Q: What does HSE06 on r²SCAN geometries give for an In atom (neighbours O at 2.06, 2.13, 2.14, 2.19 and 2.22 Å; nearest metal Ga at 3.00 Å; 3.96 Å from the defect) at an O vacancy (charge +2; the missing O was bonded to 3 In and 1 Ga; nearest metals In at 1.7 Å, Ga at 2.5 Å, In at 2.5 Å, In at 2.6 Å and Zn at 3.0 Å) in low-density amorphous InGaZnO₄ (5.53 g/cm³) (remark: such values missed their lab check, which had only other elements; a learned potential made the glass; includes a lasting rearrangement of the glass)?
A: The quadrupole coupling C_Q of ¹¹⁵In is -245 MHz and the field-gradient asymmetry η is 0.48.